Simulation summary

| compound | space group | functional | result | experimental value |
|---|---|---|---|---|
| SnSe2 | P63/mmc | r2SCAN+D3(BJ) | volumetric mass density 6.151 g/cm3; average distance from each atom to its closest neighbor 2.779 angstrom; a-axis length 3.796 angstrom; cell parameter along the c axis 11.97 angstrom; minimum distance from Sn to any other atom 2.779 angstrom | SnSe2 (trigonal, P-3m1): density = 6.01 g/cm³ |
| L12 Pd3Fe | - | LDA | electronic density of states near the Fermi level (within about 0.2 eV) 1.019 states/eV per atom; average Fermi velocity 2.716 10⁵ m/s; spin polarization near the Fermi level -51.46 %; largest on-site spin moment 3.132 μ_B | ordered moment = 2.72 μB (Cu3Au type, for Fe, ordered state) |